Within transition-state theory with Eckart tunneling on ωB97M-V//ωB97X-D3(BJ), the gas-phase insertion Si(CH3)3(N(CH3)2) + GeH2 → CH3GeH2Si(CH3)2N(CH3)CH3 (remark: this method missed its lab check on rates; may be far slower at low pressure) is found to have a log10 of the reaction efficiency k/k_coll at 100 °C in the high-pressure limit of -14.3, a log10 of the reaction efficiency k/k_coll at 200 °C in the high-pressure limit of -12.6, a log10 of the reaction efficiency k/k_coll at 300 °C in the high-pressure limit of -11.4 and a log10 of the reaction efficiency k/k_coll at 400 °C in the high-pressure limit of -10.6.
Within transition-state theory with Eckart tunneling on ωB97M-V//ωB97X-D3(BJ), the gas-phase reaction SiF₄ + PH₃ → PH₂SiF₃ + HF (remark: this method missed its lab check on rates) is found to have a log10 of the reaction efficiency k/k_coll at 100 °C in the high-pressure limit of -36.6, a log10 of the reaction efficiency k/k_coll at 200 °C in the high-pressure limit of -29.7, a log10 of the reaction efficiency k/k_coll at 300 °C in the high-pressure limit of -25.1 and a log10 of the reaction efficiency k/k_coll at 400 °C in the high-pressure limit of -21.8.
Within transition-state theory with Eckart tunneling on ωB97M-V//ωB97X-D3(BJ), the gas-phase protolysis Pt(MeCp)(CH3)2F + HF → Pt(MeCp)(CH3)F2 + CH4 (remark: this method missed its lab check on rates; part of the path wasn't followed, so the barrier may be higher) is found to have a log10 of the reaction efficiency k/k_coll at 100 °C in the high-pressure limit of -25.8, a log10 of the reaction efficiency k/k_coll at 200 °C in the high-pressure limit of -21.2, a log10 of the reaction efficiency k/k_coll at 300 °C in the high-pressure limit of -18.2 and a log10 of the reaction efficiency k/k_coll at 400 °C in the high-pressure limit of -16.0.
the gas-phase reaction Ru(C2H5)Cp(CO)2 + Si(CH3)(OSiH3)3 → Ru(C2H5)(CH3)(CO)2 + Si(OSiH3)3(cyclo[CHCHCHCHCH]) (second reactant: a molecular model of a methyl; surface modeled: a low-k organosilicate) was studied in transition-state theory with Eckart tunneling on ωB97M-V//ωB97X-D3(BJ) (remark: not checked against measurements; another of the model's groups binds in the highest saddle, which may lie too low; part of the path wasn't followed, so the barrier may be higher), where its log10 of the reaction efficiency k/k_coll at 100 °C in the high-pressure limit equals -44.0, its log10 of the reaction efficiency k/k_coll at 200 °C in the high-pressure limit equals -36.4, its log10 of the reaction efficiency k/k_coll at 300 °C in the high-pressure limit equals -31.4 and its log10 of the reaction efficiency k/k_coll at 400 °C in the high-pressure limit equals -27.8.
Within transition-state theory with Eckart tunneling on ωB97M-V//ωB97X-D3(BJ), the gas-phase oxidative addition IrH(PF3)3 + CH3OH → IrH2(CH3O)(PF3)3 (remark: this method missed its lab check on rates; in ωB97M-V at 300 °C it's limited by the product's own Gibbs energy, so only an upper bound; a species has a lower, rearranged form; needs a change of spin, so may be far slower; may be far slower at low pressure; a path in another spin may be far faster; strong spin-orbit coupling is left out; a species is a high-lying triplet, not what would really form) is found to have a log10 of the per-collision reaction probability for the singlet pathway at 100 °C in the high-pressure limit of -41.3, a log10 of the per-collision reaction probability for the singlet pathway at 200 °C in the high-pressure limit of -33.5, a log10 of the per-collision reaction probability for the singlet pathway at 300 °C in the high-pressure limit of -28.4 and a log10 of the per-collision reaction probability for the singlet pathway at 400 °C in the high-pressure limit of -24.7.
the B(CH₂)(CH₃)₂ + H₂O abstraction channel of the gas-phase B(CH₃)₃ + OH reaction was studied in transition-state theory with Eckart tunneling on ωB97M-V//ωB97X-D3(BJ), where its log10 of the reaction efficiency k/k_coll at 100 °C in the high-pressure limit equals -3.3, its log10 of the reaction efficiency k/k_coll at 200 °C in the high-pressure limit equals -3.3, its log10 of the reaction efficiency k/k_coll at 300 °C in the high-pressure limit equals -3.2 and its log10 of the reaction efficiency k/k_coll at 400 °C in the high-pressure limit equals -3.2.
the gas-phase reaction Si(CH3)2(N(CH3)2)2 + SiCl(OSiH3)3 → SiCl(CH3)2(N(CH3)2) + Si(OSiH3)3(N(CH3)2) (second reactant: a molecular model of a chloride; surface modeled: silica) was studied in transition-state theory with Eckart tunneling on ωB97M-V//ωB97X-D3(BJ) (remark: not checked against measurements; part of the path wasn't followed, so the barrier may be higher), where its log10 of the reaction efficiency k/k_coll at 100 °C in the high-pressure limit equals -20.9, its log10 of the reaction efficiency k/k_coll at 200 °C in the high-pressure limit equals -18.3, its log10 of the reaction efficiency k/k_coll at 300 °C in the high-pressure limit equals -16.5 and its log10 of the reaction efficiency k/k_coll at 400 °C in the high-pressure limit equals -15.2.
Within transition-state theory with Eckart tunneling on ωB97M-V//ωB97X-D3(BJ), the gas-phase protolysis Hf(CH3O)3(NH2) + NH3 → Hf(CH3O)2(NH2)2 + CH3OH (remark: this method missed its lab check on rates) is found to have a log10 of the reaction efficiency k/k_coll at 100 °C in the high-pressure limit of -9.7, a log10 of the reaction efficiency k/k_coll at 200 °C in the high-pressure limit of -8.4, a log10 of the reaction efficiency k/k_coll at 300 °C in the high-pressure limit of -7.7 and a log10 of the reaction efficiency k/k_coll at 400 °C in the high-pressure limit of -7.2.
Within transition-state theory with Eckart tunneling on ωB97M-V//ωB97X-D3(BJ), the gas-phase ligand exchange NbH2F3 + AlH3 → NbH3F2 + AlH2F (remark: not checked against measurements; in ωB97M-V at 300 °C it's limited by collisions, so only an upper bound; overstated, as the saddle lies below the reactants) is found to have a log10 of the reaction efficiency k/k_coll at 100 °C in the high-pressure limit of 0.0, a log10 of the reaction efficiency k/k_coll at 200 °C in the high-pressure limit of 0.0, a log10 of the reaction efficiency k/k_coll at 300 °C in the high-pressure limit of 0.0 and a log10 of the reaction efficiency k/k_coll at 400 °C in the high-pressure limit of 0.0.
the gas-phase abstraction Sc(N(CH3)2)3 + CH3 → Sc(CH3NCH2)(N(CH3)2)2 + CH4 was studied in transition-state theory with Eckart tunneling on ωB97M-V//ωB97X-D3(BJ) (remark: not checked against measurements), where its log10 of the reaction efficiency k/k_coll at 100 °C in the high-pressure limit equals -5.3, its log10 of the reaction efficiency k/k_coll at 200 °C in the high-pressure limit equals -5.0, its log10 of the reaction efficiency k/k_coll at 300 °C in the high-pressure limit equals -4.8 and its log10 of the reaction efficiency k/k_coll at 400 °C in the high-pressure limit equals -4.7.
the gas-phase abstraction Ir(acac)(cod) + CH3 → Ir(CH3C(O)CHC(CH2)O)(cod) + CH4 (acac: acetylacetonate, cod: 1,5-cyclooctadiene) was studied in transition-state theory with Eckart tunneling on ωB97M-V//ωB97X-D3(BJ) (remark: not checked against measurements), where its log10 of the reaction efficiency k/k_coll at 100 °C in the high-pressure limit equals -8.6, its log10 of the reaction efficiency k/k_coll at 200 °C in the high-pressure limit equals -7.7, its log10 of the reaction efficiency k/k_coll at 300 °C in the high-pressure limit equals -7.1 and its log10 of the reaction efficiency k/k_coll at 400 °C in the high-pressure limit equals -6.6.
the gas-phase protolysis Cu(dmap)2 + HN(CH3)2 → Cu(N(CH3)2)(dmap) + Hdmap (Hdmap: 1-dimethylamino-2-propanol, dmap: 1-dimethylamino-2-propoxide) was studied in transition-state theory with Eckart tunneling on ωB97M-V//ωB97X-D3(BJ) (remark: this method missed its lab check on rates), where its log10 of the reaction efficiency k/k_coll at 100 °C in the high-pressure limit equals -12.3, its log10 of the reaction efficiency k/k_coll at 200 °C in the high-pressure limit equals -10.9, its log10 of the reaction efficiency k/k_coll at 300 °C in the high-pressure limit equals -10.0 and its log10 of the reaction efficiency k/k_coll at 400 °C in the high-pressure limit equals -9.4.
Within transition-state theory with Eckart tunneling on ωB97M-V//ωB97X-D3(BJ), the gas-phase abstraction Ni(EtCp)2 + CH3 → Ni(cyclo[C(CH2CH2)CHCHCHCH])(EtCp) + CH4 (remark: not checked against measurements; spin-contaminated) is found to have a log10 of the reaction efficiency k/k_coll at 100 °C in the high-pressure limit of -11.3, a log10 of the reaction efficiency k/k_coll at 200 °C in the high-pressure limit of -10.2, a log10 of the reaction efficiency k/k_coll at 300 °C in the high-pressure limit of -9.3 and a log10 of the reaction efficiency k/k_coll at 400 °C in the high-pressure limit of -8.6.
Within transition-state theory with Eckart tunneling on ωB97M-V//ωB97X-D3(BJ), the gas-phase ligand exchange Ir(hfac)(CO)2 + BH3 → IrH(CO)2 + BH2OC(CF3)(CHC(CF3)(O)) (hfac: hexafluoroacetylacetonate) (remark: not checked against measurements; overstated, as the saddle lies below the reactants) is found to have a log10 of the reaction efficiency k/k_coll at 100 °C in the high-pressure limit of -4.6, a log10 of the reaction efficiency k/k_coll at 200 °C in the high-pressure limit of -4.6, a log10 of the reaction efficiency k/k_coll at 300 °C in the high-pressure limit of -4.5 and a log10 of the reaction efficiency k/k_coll at 400 °C in the high-pressure limit of -4.4.
Within transition-state theory with Eckart tunneling on ωB97M-V//ωB97X-D3(BJ), oxygen atom transfer between RhH(PF₃)₃ and N₂O to give RhH(O)(PF₃)₃ and N₂ in the gas phase (remark: this method missed its lab check on rates; needs a change of spin, so may be far slower; a far lower saddle may exist) is found to have a log10 of the per-collision reaction probability for the singlet pathway at 100 °C in the high-pressure limit of -27.7, a log10 of the per-collision reaction probability for the singlet pathway at 200 °C in the high-pressure limit of -22.7, a log10 of the per-collision reaction probability for the singlet pathway at 300 °C in the high-pressure limit of -19.4 and a log10 of the per-collision reaction probability for the singlet pathway at 400 °C in the high-pressure limit of -17.0.
the gas-phase protolysis NbH3Cp2 + N2H4 → NbH3(NH2NH)Cp + CpH was studied in transition-state theory with Eckart tunneling on ωB97M-V//ωB97X-D3(BJ) (remark: this method missed its lab check on rates), where its log10 of the reaction efficiency k/k_coll at 100 °C in the high-pressure limit equals -24.1, its log10 of the reaction efficiency k/k_coll at 200 °C in the high-pressure limit equals -20.2, its log10 of the reaction efficiency k/k_coll at 300 °C in the high-pressure limit equals -17.6 and its log10 of the reaction efficiency k/k_coll at 400 °C in the high-pressure limit equals -15.7.
Within transition-state theory with Eckart tunneling on ωB97M-V//ωB97X-D3(BJ), the gas-phase protolysis Co(CH2CHCH2)(CO)3 + CH3CH(CH3)OH → Co(CH3CH(CH3)O)(CO)3 + CH3CHCH2 (remark: this method missed its lab check on rates; needs a change of spin, so may be far slower; another path, which needs no crossing of spins, may set the rate) is found to have a base-10 logarithm of the probability of reaction per collision on the triplet surface at 100 °C in the high-pressure limit of -17.6, a base-10 logarithm of the probability of reaction per collision on the triplet surface at 200 °C in the high-pressure limit of -14.9, a base-10 logarithm of the probability of reaction per collision on the triplet surface at 300 °C in the high-pressure limit of -13.1 and a base-10 logarithm of the probability of reaction per collision on the triplet surface at 400 °C in the high-pressure limit of -11.8.
the gas-phase silylation Ru(C2H5)Cp(CO)2 + SiH2Cl2 → Ru(SiHCl2)Cp(CO)2 + C2H6 was studied in transition-state theory with Eckart tunneling on ωB97M-V//ωB97X-D3(BJ) (remark: not checked against measurements; part of the path wasn't followed, so the barrier may be higher; a lower saddle may exist), where its log10 of the reaction efficiency k/k_coll at 100 °C in the high-pressure limit equals -28.4, its log10 of the reaction efficiency k/k_coll at 200 °C in the high-pressure limit equals -23.7, its log10 of the reaction efficiency k/k_coll at 300 °C in the high-pressure limit equals -20.6 and its log10 of the reaction efficiency k/k_coll at 400 °C in the high-pressure limit equals -18.5.
Within transition-state theory with Eckart tunneling on ωB97M-V//ωB97X-D3(BJ), the gas-phase ligand exchange Rh(EtCp)(CO)2 + Al(CH3)3 → Rh(CH3)(CO)2 + Al(EtCp)(CH3)2 (remark: not checked against measurements; one step's saddle wasn't found in DFT) is found to have a log10 of the reaction efficiency k/k_coll at 100 °C in the high-pressure limit of -20.3, a log10 of the reaction efficiency k/k_coll at 200 °C in the high-pressure limit of -16.4, a log10 of the reaction efficiency k/k_coll at 300 °C in the high-pressure limit of -14.5 and a log10 of the reaction efficiency k/k_coll at 400 °C in the high-pressure limit of -13.3.
Within transition-state theory with Eckart tunneling on ωB97M-V//ωB97X-D3(BJ), the BBr₂ + GeH₃Br abstraction channel of the gas-phase BBr₃ + GeH₃ reaction is found to have a log10 of the reaction efficiency k/k_coll at 100 °C in the high-pressure limit of -14.6, a log10 of the reaction efficiency k/k_coll at 200 °C in the high-pressure limit of -12.5, a log10 of the reaction efficiency k/k_coll at 300 °C in the high-pressure limit of -11.0 and a log10 of the reaction efficiency k/k_coll at 400 °C in the high-pressure limit of -10.0.
Within transition-state theory with Eckart tunneling on ωB97M-V//ωB97X-D3(BJ), the gas-phase oxidative addition Cu(acac) + Si2H6 → Cu(SiH3)2(acac) (acac: acetylacetonate) (remark: this method missed its lab check on rates; in ωB97M-V at 300 °C it's limited by collisions, so only an upper bound; overstated, as the saddle lies below the reactants; may be far slower at low pressure) is found to have a log10 of the reaction efficiency k/k_coll at 100 °C in the high-pressure limit of 0.0, a log10 of the reaction efficiency k/k_coll at 200 °C in the high-pressure limit of 0.0, a log10 of the reaction efficiency k/k_coll at 300 °C in the high-pressure limit of 0.0 and a log10 of the reaction efficiency k/k_coll at 400 °C in the high-pressure limit of -0.1.
Within transition-state theory with Eckart tunneling on ωB97M-V//ωB97X-D3(BJ), the gas-phase protolysis SiCl4 + HBr → SiBrCl3 + HCl (remark: this method missed its lab check on rates) is found to have a log10 of the reaction efficiency k/k_coll at 100 °C in the high-pressure limit of -27.7, a log10 of the reaction efficiency k/k_coll at 200 °C in the high-pressure limit of -22.6, a log10 of the reaction efficiency k/k_coll at 300 °C in the high-pressure limit of -19.2 and a log10 of the reaction efficiency k/k_coll at 400 °C in the high-pressure limit of -16.8.
Sc(N(CH₃)₂)3 + OH → Sc(CH₃NCH₂)(N(CH₃)₂)2 + H₂O (gas-phase abstraction) was studied in transition-state theory with Eckart tunneling on ωB97M-V//ωB97X-D3(BJ) (remark: not checked against measurements; in ωB97M-V at 300 °C it's limited by collisions, so only an upper bound; overstated, as the saddle lies below the reactants; the pair may be trapped as a complex), where its log10 of the reaction efficiency k/k_coll at 100 °C in the high-pressure limit equals 0.0, its log10 of the reaction efficiency k/k_coll at 200 °C in the high-pressure limit equals 0.0, its log10 of the reaction efficiency k/k_coll at 300 °C in the high-pressure limit equals 0.0 and its log10 of the reaction efficiency k/k_coll at 400 °C in the high-pressure limit equals 0.0.
the gas-phase protolysis SiF2(OH)2 + H2O → SiF(OH)3 + HF was studied in transition-state theory with Eckart tunneling on ωB97M-V//ωB97X-D3(BJ) (remark: this method missed its lab check on rates), where its log10 of the reaction efficiency k/k_coll at 100 °C in the high-pressure limit equals -17.8, its log10 of the reaction efficiency k/k_coll at 200 °C in the high-pressure limit equals -15.2, its log10 of the reaction efficiency k/k_coll at 300 °C in the high-pressure limit equals -13.5 and its log10 of the reaction efficiency k/k_coll at 400 °C in the high-pressure limit equals -12.3.